First-principles data

PbPdY (P$\bar{6}$2m, No. 189), r2SCAN-relaxed structure by LAK + Boltzmann transport with a constant mean free path (remark: the same calculation in r2SCAN missed its lab check; so anisotropic that a polycrystal's value can lie far from the mean) -> ordinary weak-field Hall coefficient at 295 K (negative if electron-like) (field along a) -0.005 ×10⁻¹⁰ m³/C, ordinary weak-field Hall coefficient at 295 K (negative if electron-like) (field along c) 28.0 ×10⁻¹⁰ m³/C, ordinary weak-field Hall coefficient at 295 K (negative if electron-like) (averaged over directions) 9.34 ×10⁻¹⁰ m³/C
Al$_{4}$C$_{6}$Zr$_{3}$ (R$\bar{3}$m, No. 166), r2SCAN-relaxed structure by LAK + Boltzmann transport with a constant relaxation time (remark: the same calculation in r2SCAN missed its lab check on Hall coefficients for a constant mean free path; a component's sign depends on the scattering that is assumed; may not be converged; so anisotropic that a polycrystal's value can lie far from the mean) -> ordinary weak-field Hall coefficient at 295 K (negative if electron-like) (field along a) 2.83 ×10⁻¹⁰ m³/C, ordinary weak-field Hall coefficient at 295 K (negative if electron-like) (field along c) -3.64 ×10⁻¹⁰ m³/C, ordinary weak-field Hall coefficient at 295 K (negative if electron-like) (averaged over directions) 0.675 ×10⁻¹⁰ m³/C
B$_{2}$NiTa (Pnma, No. 62), geometry optimized at the r²SCAN level, axis convention b < a < c by r²SCAN + spin-orbit coupling + Boltzmann transport with a constant mean free path (remark: the same calculation in r2SCAN missed its lab check; a component's sign depends on the scattering that is assumed; so anisotropic that a polycrystal's value can lie far from the mean) -> ordinary weak-field Hall coefficient at 295 K (negative if electron-like) (field along a) 2.00 ×10⁻¹⁰ m³/C, ordinary weak-field Hall coefficient at 295 K (negative if electron-like) (field along b) 9.22 ×10⁻¹⁰ m³/C, ordinary weak-field Hall coefficient at 295 K (negative if electron-like) (field along c) 0.040 ×10⁻¹⁰ m³/C, ordinary weak-field Hall coefficient at 295 K (negative if electron-like) (averaged over directions) 3.75 ×10⁻¹⁰ m³/C
Au$_{4}$In$_{2}$Rb (I4/mcm, No. 140), r2SCAN-relaxed structure by r²SCAN + spin-orbit coupling + Boltzmann transport with a constant mean free path (remark: the same calculation in r2SCAN missed its lab check; the mean Hall coefficient's sign depends on the scattering that is assumed; so anisotropic that a polycrystal's value can lie far from the mean) -> ordinary weak-field Hall coefficient at 295 K (negative if electron-like) (field along a) -6.18 ×10⁻¹⁰ m³/C, ordinary weak-field Hall coefficient at 295 K (negative if electron-like) (field along c) -5.66 ×10⁻¹⁰ m³/C, ordinary weak-field Hall coefficient at 295 K (negative if electron-like) (averaged over directions) -6.01 ×10⁻¹⁰ m³/C
CsCl-type LiTl, r2SCAN-relaxed structure by r²SCAN + Boltzmann transport with a constant mean free path (remark: this method missed its lab check; the bands' parts of the mean Hall coefficient nearly cancel, so unequal scattering could change even its sign) -> ordinary weak-field Hall coefficient at 295 K (negative if electron-like) -0.111 ×10⁻¹⁰ m³/C
InS$_{2}$Ta (P6$_{3}$/mmc, No. 194), r2SCAN-relaxed structure by HSE06 + Boltzmann transport with a constant relaxation time (remark: the same calculation in r2SCAN missed its lab check on Hall coefficients for a constant mean free path; without dispersion, so weakly bound layers or chains may lie too far apart; so anisotropic that a polycrystal's value can lie far from the mean) -> ordinary weak-field Hall coefficient at 295 K (negative if electron-like) (field along a) 1.31 ×10⁻¹⁰ m³/C, ordinary weak-field Hall coefficient at 295 K (negative if electron-like) (field along c) -2.54 ×10⁻¹⁰ m³/C, ordinary weak-field Hall coefficient at 295 K (negative if electron-like) (averaged over directions) 0.030 ×10⁻¹⁰ m³/C
LiRuSn$_{4}$ (I4/mcm, No. 140), r2SCAN-relaxed structure by HSE06 + Boltzmann transport with a constant relaxation time (remark: the same calculation in r2SCAN missed its lab check on Hall coefficients for a constant mean free path; so anisotropic that a polycrystal's value can lie far from the mean) -> ordinary weak-field Hall coefficient at 295 K (negative if electron-like) (field along a) 4.94 ×10⁻¹⁰ m³/C, ordinary weak-field Hall coefficient at 295 K (negative if electron-like) (field along c) 14.4 ×10⁻¹⁰ m³/C, ordinary weak-field Hall coefficient at 295 K (negative if electron-like) (averaged over directions) 8.08 ×10⁻¹⁰ m³/C
Ga$_{2}$PdY (Cmcm, No. 63), DFT-r2SCAN optimised structure, a$_{0}$ < c$_{0}$ < b$_{0}$ by PBEsol + Boltzmann transport with a constant mean free path (remark: the same calculation in r2SCAN missed its lab check) -> ordinary weak-field Hall coefficient at 295 K (negative if electron-like) (field along a) 3.34 ×10⁻¹⁰ m³/C, ordinary weak-field Hall coefficient at 295 K (negative if electron-like) (field along b) 6.59 ×10⁻¹⁰ m³/C, ordinary weak-field Hall coefficient at 295 K (negative if electron-like) (field along c) 3.57 ×10⁻¹⁰ m³/C, ordinary weak-field Hall coefficient at 295 K (negative if electron-like) (averaged over directions) 4.50 ×10⁻¹⁰ m³/C